DFT results

With transition-state theory on RPBE//r2SCAN+rVV10, we obtain for the reaction SiH2* → SiH* + H* (decomposition of an adsorbed fragment; the group's H moves to a surface Si atom that is two bonds from its site) bridging the two atoms of one dimer (Si and Si) on clean Si(001)-(2×1) apart from the reaction site (cell cross-section 2.36 nm² parallel to the surface) (remark: r2SCAN+rVV10 missed its lab check on barriers; the path was followed in a higher electronic state) a log10(k/s⁻¹) at 400 °C of 5.6, a log10(k/s⁻¹) at 600 °C of 7.3, a log10(k/s⁻¹) at 800 °C of 8.4 and a log10(k/s⁻¹) at 1000 °C of 9.1.
With transition-state theory on HSE06-D3(BJ)//r2SCAN+rVV10, we obtain for the reaction O-H* + Si2H6 → O-SiH2(SiH3)* + H2 (first ligand exchange) on (101) face of α-cristobalite (SiO2) bearing 4.9 single silanols (≡Si–OH) per square nanometre (calculated in a cell of 1.63 square nanometers) (remark: r2SCAN+rVV10 missed its lab check on barriers) a log10 of the rate constant (s⁻¹) for reaction from the adsorbed state at 300 °C of -2.6 and a log10 of the rate constant (s⁻¹) for reaction from the adsorbed state at 400 °C of -0.6.